DFT results

monoclinic KCu2(SO4)2(OH)2 (space group No. 12); r2SCAN and HSE06; frequency of the highest polar LO mode: 3631 cm-1
PrOI (space group P4/nmm); r2SCAN and r2SCAN+rVV10; frequency of the highest polar LO mode: 536 cm-1
monoclinic ordered LiTe0.5S1.5 (space group No. 14); r²SCAN; frequency of the highest polar LO mode: 389 cm-1
K2CoCr4O14·2H2O (space group P-1); r2SCAN+U and HSE06; frequency of the highest polar LO mode: 3579 cm-1
Ba3TiSn2O9 (space group P-3m1); r²SCAN; frequency of the highest polar LO mode: 752 cm-1
linnaeite (cobalt(II,III) sulfide); r2SCAN and HSE06; frequency of the highest polar LO mode: 381 cm-1
monoclinic La2P3N7 (space group No. 15); r²SCAN; frequency of the highest polar LO mode: 1164 cm-1
SbBO3 (space group Cc); r2SCAN and r2SCAN+rVV10; frequency of the highest polar LO mode: 1414 cm-1
tetragonal BaPb2IF5 (space group No. 129); r²SCAN; frequency of the highest polar LO mode: 373 cm-1
tetragonal Zr2Pt2GaBi (space group No. 122); r²SCAN; frequency of the highest polar LO mode: 232 cm-1
α-trilithium hexahydroaluminate; r²SCAN; frequency of the highest polar LO mode: 1574 cm-1
type-II clathrate elemental silicon; r²SCAN; frequency of the highest polar LO mode: 477 cm-1 [experimental value: Si (diamond, Fd-3m): zone-centre LO phonon = 520.2 cm⁻¹ (Raman)]
tetragonal SrCa2BN3 (space group No. 123); r²SCAN; frequency of the highest polar LO mode: 1758 cm-1
trigonal SrFeIrO6 (space group No. 149); r2SCAN+U and PBEsol+U; frequency of the highest polar LO mode: 653 cm-1
Sr2MnO4 (space group I4/mmm); r2SCAN+U and PBEsol+U; frequency of the highest polar LO mode: 686 cm-1
hexagonal Bi2Si3O9 (space group No. 176); r²SCAN; frequency of the highest polar LO mode: 1101 cm-1